First-principles data

* Ba2AuCu, (11-20) film, thickness ~9 Å, Pt replacing the outermost Au atoms: PBEsol workfunction 2.65 eV